Calculated properties

Q: What does r2SCAN+rVV10 give for graphite (C) (space group P63/mmc) (+1% biaxial strain in the (0001) plane, other dimensions held)?
A: The strain energy E_s is 6.672 meV per atom and the half-trace of the in-plane stress tensor (compression negative) is 12.31 GPa.

Task: estimate the PET-OMat-S (machine-learned potential) result for Pb2ScTaS6 (space group C2/m) (+1% uniaxial strain along [100], other dimensions held).
Answer: strain energy E_s 0.826 meV per atom and uniaxial stress (tension positive) 1.135 GPa

Task: estimate the r2SCAN+rVV10 result for Mg2CdHg3O6 (space group #146) (under biaxial strain of +1% in the (0001) plane).
Answer: strain energy E_s 0.955 meV per atom and half-trace of the in-plane stress tensor (compression negative) 1.001 GPa

Task: estimate the r²SCAN result for Sr2HfTiO6 (space group #25) (under biaxial strain of +1.5% in the (010) plane).
Answer: strain energy E_s 5.331 meV per atom and half-trace of the in-plane stress tensor (compression negative) 4.440 GPa

Task: estimate the PET-OMat-S (machine-learned potential) result for PdAuSn8 (space group C222) (+0.75% biaxial strain in the (001) plane).
Answer: strain energy E_s 0.670 meV per atom and half-trace of the in-plane stress tensor (compression negative) 0.573 GPa

Q: What does GGA-PBE give for MgCo2O4 (space group Pmmn) (-3.6% biaxial strain in the (100) plane, other dimensions held)?
A: The strain energy E_s is 32.97 meV per atom and the half-trace of the in-plane stress tensor (compression negative) is -16.23 GPa.

Task: estimate the MACE-MPA-0 (machine-learned potential) result for MnS2 (space group #227) (+0.75% [111] uniaxial strain).
Answer: strain energy E_s 0.238 meV per atom and uniaxial stress (tension positive) 0.540 GPa

Q: What does MACE-MPA-0 (machine-learned potential) give for In5GaN6 (space group #25) (+4.5% biaxial (001) strain at constant perpendicular cell length)?
A: The strain energy E_s is 45.16 meV per atom and the half-trace of the in-plane stress tensor (compression negative) is 9.547 GPa.

Q: What does GGA-PBEsol give for MnCo6Pt (space group #123) (under biaxial strain of +1.5% in the (100) plane)?
A: The strain energy E_s is 3.962 meV per atom and the half-trace of the in-plane stress tensor (compression negative) is 3.477 GPa.

Q: What does SevenNet-l3i5 (machine-learned potential) give for Pt6CoNiSi8 (space group Cm) (+1% biaxial strain in the (001) plane)?
A: The strain energy E_s is 1.782 meV per atom and the half-trace of the in-plane stress tensor (compression negative) is 1.953 GPa.

Task: estimate the PET-MAD-S 1.6 (machine-learned potential) result for Ti3Nb3Al2C4 (space group #156) (+2% [11-20] uniaxial strain, lateral dimensions fixed).
Answer: strain energy E_s 5.447 meV per atom and uniaxial stress (tension positive) 6.611 GPa

Q: What does MACE-MPA-0 (machine-learned potential) give for a sheet of MoTe2 (+4.8% uniaxial strain along a shortest lattice vector, other dimensions held)?
A: The strain energy E_s is 23.09 meV per atom and the 2D uniaxial stress σ (positive in tension) is 3.970 N/m.